Computed values

At the PBEsol level, the (100) surface of Mg3SnSe4 (I-42m) (9.2 Å film) shows a surface formation energy of 0.83 J m-2.
At the Tersoff (force field) level, a hexagonal Si3C(11-20) slab (#187) (8.5 Å thick layer) shows a surface formation energy of 1.05 J m-2.
At the PET-OMAD-S (machine-learned potential) level, a rhombohedral Ti2In2N(10-11) slab (#166) (5.4 Å thick layer) shows a surface formation energy of 1.61 J m-2.
According to mBEEF, a trigonal MgCdSSe(11-20) slab (#156) (4.2 Å thick layer) (remark: doubtful: it includes the strain energy of another functional's geometry) has a surface formation energy of 0.36 J m-2.
At the HISS level, a tetragonal Sr4Au2N(100) slab (#139) (7.6 Å thick layer) (remark: doubtful: it includes the strain energy of another functional's geometry) shows a surface formation energy of 0.48 J m-2.
At the optB88-vdW level, a tetragonal Ti2Ge(001) slab (#129) (14.2 Å thick layer) (remark: doubtful: it includes the strain energy of another functional's geometry) shows a surface formation energy of 1.65 J m-2.
At the PET-OMat-S (machine-learned potential) level, a tetragonal HfTaAg(101) slab (#129) (12.8 Å thick layer) shows a surface formation energy of 1.87 J m-2.
According to PBEsol, an orthorhombic In2SeS(110) slab (#31) (11.4 Å thick layer) has a surface formation energy of 0.30 J m-2.
According to PBEsol, a monoclinic NbMoAl6(010) slab (#12) (3.9 Å thick layer) has a surface formation energy of 2.10 J m-2.
At the r²SCAN level, a cubic CeCu2In(110) slab (#225) (4.7 Å thick layer) (remark: doubtful: it includes the strain energy of another functional's geometry) shows a surface formation energy of 1.19 J m-2.
According to r2SCAN+rVV10, the (001) surface of Sc3Ag2Ga4 (C2/m) (7.3 Å film) has a surface formation energy of 1.36 J m-2.
According to PET-OMat-S (machine-learned potential), a monoclinic Ta3TiC3Si(010) slab (#8) (6.1 Å thick layer) has a surface formation energy of 2.40 J m-2.